Simulation summary

dehydrated a-SiO2 (strained, exposed Si sites, 1.4 free OH nm⁻²), Mg atom (bonded to 6 C, and to O of the surface) of intact adsorbed MgCp2, coverage 0.69 per nm² by r2SCAN ΔSCF on r2SCAN+rVV10 geometries (remark: not checked against measurements; one small patch, and a learned potential made the glass; the surface is metastable, as it has a lower form; partly dissociated, with a bond stretched by over 18%; at best metastable, as a reacted form is lower) → core-level Mg 2p3/2 binding-energy shift (relative to Mg bonded to 10 C in gaseous MgCp2) 0.62 eV, initial-state part of the Mg 2p3/2 shift (relative to Mg bonded to 10 C in gaseous MgCp2) 1.31 eV, final-state (screening) part of the Mg 2p3/2 shift (relative to Mg bonded to 10 C in gaseous MgCp2) -0.69 eV